First-principles data

Task: estimate the DFT (PBEsol) result for V14N15 (space group P-6m2, No. 187).
Answer: mean surface energy of the equilibrium shape 2.03 J/m², share of the equilibrium shape on its main form of face 57 %, flatness of the equilibrium shape 2.39, elongation of the equilibrium shape 1, sphericity of the equilibrium shape 0.76 and formation energy of a 5 nm particle -1.112 eV per atom

Q: What does DFT (PBEsol) give for YRu5Al7(010) surface (space group Imm2, No. 44)?
A: The surface energy is 1.99 J/m2.

Task: estimate the hybrid DFT (HSE06) result for chalcopyrite BeCN2 (space group I-42d, No. 122).
Answer: volume 6.0 Å³/atom

Task: estimate the hybrid DFT (HSE06) result for KCuZrS3 (space group Cmcm, No. 63).
Answer: energy of formation -1.44 eV/atom

Q: What does HSEsol give for Mg6Zn7InTe7Se7 (space group R3, No. 146)?
A: The energy of formation is -0.89 eV/atom.

Task: estimate the DFT (r2SCAN) result for W5Ge3(001) surface (space group I4/mcm, No. 140).
Answer: work function 4.51 eV

Q: What does r²SCANh give for Sc2Se2S (space group C2/m, No. 12)?
A: The energy of formation is -2.09 eV/atom.

Task: estimate the DFT (r2SCAN) result for LiTa2B6 (space group P6/mmm, No. 191).
Answer: energy of formation -0.65 eV/atom

Task: estimate the DFT (r2SCAN) result for the (11-20) surface of Rh5CuIn6 (space group P-3m1).
Answer: adsorption energy of whole H2 in r2SCAN -0.47 eV

Task: estimate the DFT (r2SCAN) result for Sr2ZnSnN2 (space group P4mm, No. 99).
Answer: volume 19.5 Å³/atom

Task: estimate the DFT (r2SCAN) result for Pt3Ga2Si4(103) surface (space group I4/mmm, No. 139).
Answer: surface energy 1.00 J/m2

Task: estimate the hybrid DFT (HSE06) result for ordered Hg17.5Cd0.5O19 (space group P1, No. 1).
Answer: volume 18.3 Å³/atom

Q: What does HSE06+D3 give for SrCaPI (space group R3m, No. 160)?
A: The energy of formation is -1.64 eV/atom.

Task: estimate the DFT (r2SCAN) result for LiSc2Ti2N5 (space group P41, No. 76).
Answer: shear modulus 145 GPa and Young's modulus 348 GPa

Task: estimate the DFT (r2SCAN) result for SrMg3Hf4O12 (space group R3).
Answer: energy of formation -3.44 eV/atom

Q: What does hybrid DFT (HSE06) give for NaAg2Mg2Ga3S8 (space group P-4)?
A: The net moment is 0.00 μB/atom.